Formula; Space group; Case; Theory; Remark; Result
rhombohedral tetraaluminium tricarbide; -; element: C, site: C1; BSE on r²SCAN; -; "redshift of the first carbon K-edge peak from the conduction band onset by the Bethe-Salpeter equation -2.8 eV; carbon K-edge XANES linear dichroic signal 2.56 Mb"
Pr2WC2; No. 136; -; r2SCAN meta-GGA; -; "hyperbolic window width ΔE 0.00 eV; chroma C* 4; color coordinate L* 72.9; a* (CIE 1976 L*a*b*) 3; CIE b* 3; smallest principal value of ħω_p 1.48 eV"
CaTa2N4; No. 40; -; r2SCAN meta-GGA; -; theoretical minimum vertical gap between the valence and conduction bands 1.52 eV
HfPt8(301); No. 139; -; r²SCAN+rVV10; -; γ_surf 2.24 J m-2
Sr2InGe; No. 11; -; r2SCAN meta-GGA; -; "hyperbolic window width ΔE 0.28 eV; chroma C* 1; color coordinate L* 72.6; a* (CIE 1976 L*a*b*) 1; CIE b* -1; smallest principal value of ħω_p 1.09 eV"
Ti5Si3C; No. 193; -; time-dependent r²SCAN; -; energy of the dominant peak in the electron energy-loss spectrum from time-dependent DFT 19.5 eV
Sn5Se7; P21/m; temperature: 300; Boltzmann equation in PET-OMAD, on a structure that the potential relaxed and DFT didn't; -; "wave-like tunneling fraction of κL at 300 K from the Boltzmann transport equation with a machine learning potential 19.23 %; MLIP-BTE ratio of four-phonon to total scattering for heat-conducting modes at T = 300 K 7.9 %; phonon mean free path at which the normalized cumulative κL reaches 0.5 (BTE with an MLFF, T = 300 K) 12.0 nm; κph(300 K) along a from Boltzmann transport with a machine-learned force field 0.54 W/m-K; κL along b at 300 K (BTE, MLIP) 1.53 W/m-K; MLIP-based BTE lattice thermal conductivity along c at 300 K 0.65 W/m-K"
Ba2HfS4; No. 139; -; HSE06+D3; -; formation energy per atom -2.24 eV per atom
K2LiNbSe4; No. 70; -; r²SCAN+rVV10; -; formation energy per atom -1.26 eV per atom
ordered Mg0.5Zn0.5S; No. 115; -; r²SCANh; -; magnetic moment per atom 0.00 Bohr magnetons per atom
AgAl4; No. 166; -; r2SCAN meta-GGA; -; magnetic moment per atom 0.00 Bohr magnetons per atom
Ga4GeSb2Se; I-42m; -; r²SCAN+rVV10; -; phonon thermal conductivity κph in the direction where it is highest, from the Boltzmann equation with r2SCAN at 300 K 10.18 W/m-K
YSc2O4; No. 63; -; phonons alone in r²SCAN, at 300 K; -; mean free path of conduction electrons at 300 K with the r2SCAN meta-GGA 5.7 nm
Li2InAlSe4; I-4; -; HSE06 hybrid DFT; -; theoretical electronic band gap 3.22 eV
ZrRh; No. 63; -; r²SCAN with the coupling to phonons; -; Sommerfeld coefficient γ (r2SCAN, SOC-corrected where applicable) 2.35 mJ/(mol K²)
α-nickel(II) molybdate; -; -; r²SCAN+U; -; V/N 12.3 Å^3/atom
Zr4CoGa3; Pmm2; -; r2SCAN meta-GGA; -; "D_calc 7.04 g/cm3; energy above the convex hull of competing phases 70 meV per atom; cohesive energy 5.05 eV per atom; density of states at the Fermi level 0.65 per eV per atom"
orthorhombic NH4MnF3 perovskite; -; -; r²SCAN+U; -; "shear elastic modulus 31 GPa; E-modulus 81 GPa"
W2B (tungsten hemiboride); No. 87; -; GGA-PBEsol; -; "shear elastic modulus 168 GPa; E-modulus 435 GPa"
Ti2VMo2; No. 139; -; r2SCAN meta-GGA; the magnetic order is undecided; magnetic moment per atom 0.25 Bohr magnetons per atom
Ba5Mg4Ag4; No. 87; -; r2SCAN meta-GGA; -; "D_calc 4.75 g/cm3; energy above the convex hull of competing phases 34 meV per atom; cohesive energy 2.36 eV per atom; density of states at the Fermi level 0.78 per eV per atom"
CaCu3Mn2Ru2O12; No. 12; -; r2SCAN meta-GGA; -; formation energy per atom -1.54 eV per atom
HfIrAl5; P4/mmm; -; r2SCAN meta-GGA; -; "D_calc 7.13 g/cm3; energy above the convex hull of competing phases 27 meV per atom; density of states at the Fermi level 0.32 per eV per atom"
NaPTeO5; No. 2; -; Meep, on r²SCAN with the gap of HSE06; -; "wire-grid PER at 248 nm 0.4 dB; WGP transmittance at 248 nm 99 %"